{"compound": "NaMgAsO4", "space_group": "No. 82", "method": "SevenNet-0 (machine-learned potential)", "remark": "without LO-TO splitting", "highest zone-center phonon frequency [cm⁻¹]": 803}
{"compound": "Ti3ZnCo2", "space_group": "No. 123", "method": "PBEsol", "elastic constant C33 [GPa]": 195.4, "elastic constant C44 [GPa]": 61.62, "Poisson's ratio (Hill average)": 0.364, "longitudinal speed of sound in a polycrystal [km/s]": 5.855, "transverse speed of sound in a polycrystal [km/s]": 2.706, "elastic Debye temperature [K]": 382.4}
{"compound": "YCo3NiSn", "space_group": "No. 10", "method": "r2SCAN", "density [g/cm³]": 7.838, "mean distance to the nearest neighbour [Å]": 2.506, "lattice constant a [Å]": 5.013, "lattice constant b [Å]": 4.056, "lattice constant c [Å]": 5.205, "β of the conventional cell [°]": 117.5}
{"compound": "Sc2FeRuIn2", "space_group": "No. 38", "system": "ε_[100] = +2.4%, uniaxial", "method": "MACE-MPA-0 (machine-learned potential)", "lowest optical phonon at the zone centre (negative if imaginary) [cm⁻¹]": 78.59}
{"compound": "strontium gallium tantalate", "space_group": "No. 87", "method": "AM05", "calculated band gap [eV]": 4.05}
{"compound": "Al5N2PAs2", "space_group": "Cm", "method": "TASK", "calculated band gap [eV]": 1.53}
{"compound": "Tl2O2ClI", "space_group": "No. 25", "method": "vdW-DF2", "density of states within about 0.4 eV of the Fermi level [states/eV per atom]": 0.234}
{"compound": "Ta3VMo2", "space_group": "No. 123", "method": "HSE06", "density of states within about 0.2 eV of the Fermi level [states/eV per atom]": 0.837}
{"compound": "Sr2PtSe", "space_group": "No. 166", "method": "r2SCAN", "hole mass (harmonic mean over directions) [m_e]": 0.353}
{"compound": "Pt3Au6ZnHg2", "space_group": "No. 35", "system": "under biaxial strain of +2% in the (100) plane", "method": "GAM", "calculated band gap [eV]": 0.00}
{"compound": "SrZnPd2Ga", "space_group": "No. 119", "method": "WC", "calculated band gap [eV]": 0.00}
{"compound": "LuScTe2BrCl", "space_group": "No. 25", "system": "under biaxial strain of +3% in the (001) plane", "method": "HSE06+D3", "lattice constant a [Å]": 4.130, "lattice constant b [Å]": 6.081, "lattice constant c [Å]": 7.990, "density [g/cm³]": 4.886, "mean distance to the nearest neighbour [Å]": 2.770, "shortest distance from Lu to its first shell of neighbours [Å]": 2.770}